First-principles data

## Ga2Al3As2SbP2 (Cm, #8)
DFT-LDA results
hole effective mass m_h* harmonically averaged over directions: 0.329 m0
excess enthalpy over a mechanical mixture of Cm Ga2Al3As2Sb3 and Cm Ga2Al3As2P3: 19.13 meV/atom

## (110)-oriented Be3ZnO4 surface (Amm2, #38), slab thickness = 5.1 Å
DFT (PBEsol) results
average nearest-neighbor distance ⟨d_NN⟩: 1.581 Å
film thickness (nucleus to nucleus): 4.707 Å
minimum interatomic distance: 1.527 Å

## (101)-oriented rutile titanium dioxide surface (P42/mnm, #136), slab thickness = 9.9 Å
DFT-LDA results
calculated smallest direct gap: 2.051 eV
measured: bulk TiO2 (rutile, P42/mnm): smallest direct gap = 3.2 eV

## ordered MoS0.75Se1.25 (P3m1, #156), Sc_{Mo} defect (site 2 of 4), 1 of 12 replaced
DFT (PBEsol) results
calculated E_LUMO − E_HOMO: 0.000 eV

## PtAu3 (C2/m, #12)
DFT (PBE) results
DOS within ~0.2 eV of E_F: 0.397 states/eV per atom
mean magnitude of the group velocity on the Fermi surface: 7.643 10⁵ m/s

## RhAl3 (P4/mmm, #123), Zn_{Rh} defect, 1 of 8 replaced
DFT (PBE) results
DOS within ~0.4 eV of E_F: 0.402 states/eV per atom

## zirconium ditelluride (P-3m1, #164), two-dimensional (2D) nanosheet, 1-layer
DFT-LDA results
remark: doubtful: it includes the strain energy of another functional's geometry
ΔE_f: -0.80 eV per atom

## Ga3Al2AsSb4 (Cm, #8)
r2SCAN meta-GGA results
ΔE_f: -0.28 eV per atom